[PBE0-D3(BJ)//ωB97X-D3(BJ)] gas-phase dissociative ionization e⁻ + NbMe → Nb + CH3⁺ + 2 e⁻ (remark: not checked against measurements): thermochemical reaction threshold ΔE(0 K) = 12.47 eV
[r2SCAN+rVV10] Pca2_1 ZrO₂ (101) slab in vacuum (8 cation layers), biaxially strained by -3%, positive and negative faces capped with OH⁻ and H⁺ respectively, 1 of each per 35 Å² cell, polar axis [001] (remark: not checked against measurements): ⟨q_Bader⟩ of cations in cation layer 7 (numbered from the surface that P points to) = 2.66 e, ⟨q_Bader⟩ of cations in cation layer 8 (numbered from the surface that P points to) = 2.61 e
[HSE06 ΔSCF on r2SCAN geometries] rutile TiO₂ in P4₂/mnm, No. 136, (V_Ti + Hᵢ) complex, charge -3, atom: Ti with 6 O at 1.81 to 2.11 Å, 2.8 Å from the defect (remark: such values missed their lab check, which had only other elements): Ti 2p BE shift vs. pristine crystal = -0.53 eV
[r2SCAN+rVV10] Mo(110) surface with a 1/2 ML (2×1) oxygen overlayer in threefold sites, C atom (in C6H13S; bonded to 2 H, C and S) of reacted HexSH (split into C6H13S (on Mo) and H (on Mo)), at a coverage of 0.89/nm² (remark: other products may be lower): bond length d(C-H) = 1.09 angstrom, r(C-C) = 1.52 angstrom, bond length d(C-S) = 1.85 angstrom, height along the surface normal, measured from the adsorbate-free slab's topmost heavy atom = 2.4 angstrom
[HSE06] missing O atom with 2 H atoms added, near the boundary of amorphous SiO₂ on amorphous InGaZnO₄, 0.8 Å deep in a-InGaZnO₄, measured from interface 1 (remark: one site in one model; a metastable level; the passivant doesn't stay bonded at the defect; this method missed its lab check): thermodynamic charge-state transition energy (+3/+2) measured from the valence band top of amorphous InGaZnO₄ = 0.93 eV
[harmonic transition-state theory on optB88-vdW//rev-vdW-DF2] dissociation of adsorbed NiI₂ into adsorbed NiI and an adsorbed I atom on Ni-terminated δ-Ni₂Si(100) (axes b < a < c) (remark: the same calculation in rev-vdW-DF2 missed its lab check on barriers; no saddle, as the path falls straight to the products): log10 of the rate constant of the forward reaction in s⁻¹ at 200 °C = 13.0, log10 of the rate constant of the forward reaction in s⁻¹ at 300 °C = 13.1, log10 of the rate constant of the forward reaction in s⁻¹ at 400 °C = 13.0, log10 of the reverse rate coefficient in s⁻¹ per surface site at 300 °C, for unit coverages of the reacting species = 10.3
[LDA] wurtzite ZnO doped with 66.7% Mg on the cation sites, film orientation (0001), -2% biaxial strain, Mg₃₂Zn₁₆O₄₈ simulation cell, one quasi-random structure (remark: the same calculation in r2SCAN+rVV10 missed its lab check): ordinary component of the high-frequency dielectric tensor, E ⊥ c = 3.40, out-of-plane optical dielectric constant (parallel to c) = 3.50
[LAK on r2SCAN geometries] InGaZnO₄ in the amorphous state, Zn atom (bonded to 5 O; to 4 O without the defect; 2.22 Å from the defect) at interstitial H (charge +1; as a hydroxyl; nearest metals Zn at 2.2 Å, Zn at 2.4 Å, In at 2.5 Å, Ga at 2.7 Å and Ga at 2.8 Å) (remark: such values missed their lab check; a learned potential made the glass): ⁶⁷Zn C_Q = -12.2 MHz